## MgZrRhAl [F-43m]
r²SCAN results
remark: signs depend on the cell's orientation
piezoelectric stress coefficient (e14): 1.07 C/m²

## monoclinic BaTmFe4O7 [P21]
r²SCAN+U and HSE06 results
remark: signs depend on the cell's orientation
piezoelectric stress coefficient (e34): -0.70 C/m²
piezoelectric stress coefficient (e36): -0.43 C/m²

## wurtzite-stannite Ag2ZnGeS4
r²SCAN results
remark: signs depend on the cell's orientation
piezoelectric stress coefficient (e15): -0.12 C/m²
piezoelectric stress coefficient (e24): -0.21 C/m²
piezoelectric stress coefficient (e31): -0.09 C/m²
piezoelectric stress coefficient (e32): -0.19 C/m²
piezoelectric stress coefficient (e33): 0.31 C/m²

## SrMgH4 [Cmc21]
r²SCAN results
remark: signs depend on the cell's orientation
piezoelectric stress coefficient (e15): -0.08 C/m²
piezoelectric stress coefficient (e24): 0.18 C/m²
piezoelectric stress coefficient (e31): 0.24 C/m²
piezoelectric stress coefficient (e32): -0.02 C/m²
piezoelectric stress coefficient (e33): -0.74 C/m²

## hexagonal Pr3WO6(BO3) [P63]
r²SCAN results
remark: signs depend on the cell's orientation
piezoelectric stress coefficient (e14): -0.16 C/m²
piezoelectric stress coefficient (e15): 0.46 C/m²
piezoelectric stress coefficient (e31): 0.52 C/m²
piezoelectric stress coefficient (e33): 0.70 C/m²

## half-Heusler ZrRuTe
r²SCAN results
remark: signs depend on the cell's orientation
piezoelectric stress coefficient (e14): -0.70 C/m²

## tetragonal K2SrP4O12 [I-4]
r²SCAN results
remark: signs depend on the cell's orientation
piezoelectric stress coefficient (e14): 0.18 C/m²
piezoelectric stress coefficient (e15): 0.08 C/m²
piezoelectric stress coefficient (e31): 0.00 C/m²
piezoelectric stress coefficient (e36): 0.16 C/m²

## monoclinic Zn2VIO7 [Pc]
r²SCAN results
remark: signs depend on the cell's orientation
piezoelectric stress coefficient (e31): -0.45 C/m²
piezoelectric stress coefficient (e32): -0.90 C/m²
piezoelectric stress coefficient (e33): -0.87 C/m²
piezoelectric stress coefficient (e35): -0.06 C/m²

## Sc2Ti4O9 [Cc]
r²SCAN+U and HSE06 results
remark: signs depend on the cell's orientation
piezoelectric stress coefficient (e31): -0.22 C/m²
piezoelectric stress coefficient (e32): 0.13 C/m²
piezoelectric stress coefficient (e33): 0.17 C/m²
piezoelectric stress coefficient (e35): 0.06 C/m²

## triclinic MgV2O2F6 [P1]
r²SCAN+U and HSE06 results
remark: signs depend on the cell's orientation
piezoelectric stress coefficient (e31): 0.03 C/m²
piezoelectric stress coefficient (e32): 0.08 C/m²
piezoelectric stress coefficient (e33): 0.00 C/m²
piezoelectric stress coefficient (e34): -0.02 C/m²
piezoelectric stress coefficient (e35): 0.04 C/m²
piezoelectric stress coefficient (e36): -0.22 C/m²

## hexagonal zinc selenide (ZnSe) [P63mc]
r²SCAN results
remark: signs depend on the cell's orientation
piezoelectric stress coefficient (e15): -0.01 C/m²
piezoelectric stress coefficient (e31): -0.02 C/m²
piezoelectric stress coefficient (e33): 0.01 C/m²

## tetragonal Cd2GeSiP4 [I-4]
r²SCAN results
remark: signs depend on the cell's orientation
piezoelectric stress coefficient (e14): 0.16 C/m²
piezoelectric stress coefficient (e15): 0.03 C/m²
piezoelectric stress coefficient (e31): -0.01 C/m²
piezoelectric stress coefficient (e36): -0.03 C/m²

## CsBiNb2O7 [Pmc21]
r²SCAN results
remark: signs depend on the cell's orientation
piezoelectric stress coefficient (e15): 0.05 C/m²
piezoelectric stress coefficient (e24): 2.31 C/m²
piezoelectric stress coefficient (e31): 0.26 C/m²
piezoelectric stress coefficient (e32): 1.17 C/m²
piezoelectric stress coefficient (e33): 1.66 C/m²

## rhombohedral SrLaAsS [R3m]
r²SCAN+rVV10 and r²SCAN results
remark: signs depend on the cell's orientation
piezoelectric stress coefficient (e15): -0.17 C/m²
piezoelectric stress coefficient (e22): 0.15 C/m²
piezoelectric stress coefficient (e31): 0.01 C/m²
piezoelectric stress coefficient (e33): -0.02 C/m²

## monoclinic CaMg3Si4O12 [C2]
r²SCAN results
remark: signs depend on the cell's orientation
piezoelectric stress coefficient (e34): -0.08 C/m²
piezoelectric stress coefficient (e36): -0.01 C/m²

## monoclinic Ag2Al2TeSe3 [C2]
r²SCAN+rVV10 and r²SCAN results
remark: signs depend on the cell's orientation
piezoelectric stress coefficient (e14): 0.03 C/m²
piezoelectric stress coefficient (e16): 0.16 C/m²
piezoelectric stress coefficient (e21): 0.29 C/m²
piezoelectric stress coefficient (e22): 0.04 C/m²
piezoelectric stress coefficient (e23): -0.19 C/m²
piezoelectric stress coefficient (e25): -0.14 C/m²

## tetragonal AgSiBO4 [I-4]
r²SCAN results
remark: signs depend on the cell's orientation
piezoelectric stress coefficient (e14): -0.01 C/m²
piezoelectric stress coefficient (e15): -0.05 C/m²
piezoelectric stress coefficient (e31): 0.09 C/m²
piezoelectric stress coefficient (e36): -0.30 C/m²

## Cs2Ba2(CO3)3 [I213]
r²SCAN results
remark: signs depend on the cell's orientation
piezoelectric stress coefficient (e14): 0.01 C/m²

## orthorhombic Ba2MgAsP [Cmc21]
r²SCAN+rVV10 and r²SCAN results
remark: signs depend on the cell's orientation
piezoelectric stress coefficient (e15): -0.07 C/m²
piezoelectric stress coefficient (e24): -0.35 C/m²
piezoelectric stress coefficient (e31): -0.02 C/m²
piezoelectric stress coefficient (e32): -0.35 C/m²
piezoelectric stress coefficient (e33): 0.45 C/m²

## rhombohedral rubidium chlorate (RbClO3) [R3m]
r²SCAN results
remark: signs depend on the cell's orientation
piezoelectric stress coefficient (e15): -0.11 C/m²
piezoelectric stress coefficient (e22): 0.05 C/m²
piezoelectric stress coefficient (e31): -0.09 C/m²
piezoelectric stress coefficient (e33): -0.38 C/m²

## triclinic NbP2S6 [P1]
r²SCAN+rVV10 and HSE06 results
remark: signs depend on the cell's orientation
piezoelectric stress coefficient (e11): 0.01 C/m²
piezoelectric stress coefficient (e12): -0.06 C/m²
piezoelectric stress coefficient (e13): -0.02 C/m²
piezoelectric stress coefficient (e14): 0.02 C/m²
piezoelectric stress coefficient (e15): 0.02 C/m²
piezoelectric stress coefficient (e16): -0.36 C/m²

## CsVP2S7 [C2]
r²SCAN and HSE06 results
remark: signs depend on the cell's orientation
piezoelectric stress coefficient (e34): -0.03 C/m²
piezoelectric stress coefficient (e36): -0.01 C/m²

## tetragonal GaZrSbO6 [P42nm]
r²SCAN results
remark: signs depend on the cell's orientation
piezoelectric stress coefficient (e15): -0.41 C/m²
piezoelectric stress coefficient (e31): -0.28 C/m²
piezoelectric stress coefficient (e33): 0.15 C/m²

## triclinic SrAg2SnSeS3 [P1]
r²SCAN+rVV10 and r²SCAN results
remark: signs depend on the cell's orientation
piezoelectric stress coefficient (e31): 0.01 C/m²
piezoelectric stress coefficient (e32): 0.04 C/m²
piezoelectric stress coefficient (e33): -0.27 C/m²
piezoelectric stress coefficient (e34): 0.02 C/m²
piezoelectric stress coefficient (e35): 0.09 C/m²
piezoelectric stress coefficient (e36): 0.14 C/m²

## orthorhombic SrCa2WN4 [Pmn21]
r²SCAN results
remark: signs depend on the cell's orientation
piezoelectric stress coefficient (e15): 0.20 C/m²
piezoelectric stress coefficient (e24): 0.28 C/m²
piezoelectric stress coefficient (e31): 0.59 C/m²
piezoelectric stress coefficient (e32): 0.46 C/m²
piezoelectric stress coefficient (e33): -1.32 C/m²

## triclinic FeW3(PO4)6 [P1]
r²SCAN+U and HSE06 results
remark: signs depend on the cell's orientation
piezoelectric stress coefficient (e11): 0.01 C/m²
piezoelectric stress coefficient (e12): -0.09 C/m²
piezoelectric stress coefficient (e13): -0.09 C/m²
piezoelectric stress coefficient (e14): 0.01 C/m²
piezoelectric stress coefficient (e15): 0.21 C/m²
piezoelectric stress coefficient (e16): -0.11 C/m²

## AuScTe2 [P-421m]
r²SCAN+rVV10 and r²SCAN results
remark: signs depend on the cell's orientation
piezoelectric stress coefficient (e14): -0.66 C/m²
piezoelectric stress coefficient (e36): -0.84 C/m²

## triclinic GaSeS [P1]
r²SCAN+rVV10 and r²SCAN results
remark: signs depend on the cell's orientation
piezoelectric stress coefficient (e31): 0.11 C/m²
piezoelectric stress coefficient (e32): 0.37 C/m²
piezoelectric stress coefficient (e33): 0.23 C/m²
piezoelectric stress coefficient (e34): -0.14 C/m²
piezoelectric stress coefficient (e35): -0.04 C/m²
piezoelectric stress coefficient (e36): 0.09 C/m²

## cubic bismuth orthosilicate (Bi4Si3O12) [I-43d]
r²SCAN results
remark: signs depend on the cell's orientation
piezoelectric stress coefficient (e14): -0.09 C/m²

## CuCdGaS3 [Cm]
r²SCAN results
remark: signs depend on the cell's orientation
piezoelectric stress coefficient (e11): 0.31 C/m²
piezoelectric stress coefficient (e12): -0.13 C/m²
piezoelectric stress coefficient (e13): -0.13 C/m²
piezoelectric stress coefficient (e15): -0.07 C/m²
piezoelectric stress coefficient (e24): 0.15 C/m²
piezoelectric stress coefficient (e26): -0.13 C/m²

## triclinic MgGaAlTeSe3 [P1]
r²SCAN+rVV10 and r²SCAN results
remark: signs depend on the cell's orientation
piezoelectric stress coefficient (e31): 0.01 C/m²
piezoelectric stress coefficient (e32): -0.05 C/m²
piezoelectric stress coefficient (e33): 0.03 C/m²
piezoelectric stress coefficient (e34): -0.01 C/m²
piezoelectric stress coefficient (e35): 0.05 C/m²
piezoelectric stress coefficient (e36): -0.18 C/m²

## ZnAl2Se3S [P1]
r²SCAN results
remark: signs depend on the cell's orientation
piezoelectric stress coefficient (e31): 0.00 C/m²
piezoelectric stress coefficient (e32): -0.01 C/m²
piezoelectric stress coefficient (e33): 0.00 C/m²
piezoelectric stress coefficient (e34): 0.01 C/m²
piezoelectric stress coefficient (e35): -0.01 C/m²
piezoelectric stress coefficient (e36): -0.11 C/m²